First-principles data

According to r2SCAN, La2IrZn7 in P-4m2, tetragonal has a B0 of 83 GPa.

According to r2SCAN, Hf4C2BiTe in P-6m2, hexagonal has a B0 of 144 GPa.

At the r2SCAN level, YRuAsO in P4/nmm, tetragonal shows a B0 of 114 GPa.

According to r2SCAN, La2Pd4CuAl3 in P-4m2 has a B0 of 103 GPa.

At the r2SCAN level, PrRuSi2 in P21/m, monoclinic shows a B0 of 131 GPa.

According to r2SCAN, HoCr4Al8 in I4/mmm, tetragonal has a B0 of 98 GPa.

At the r2SCAN level, Hf3Zr3RhBi2 in P-62m shows a B0 of 119 GPa.

According to r2SCAN, Y2WCrC3 in Cm, monoclinic has a B0 of 151 GPa.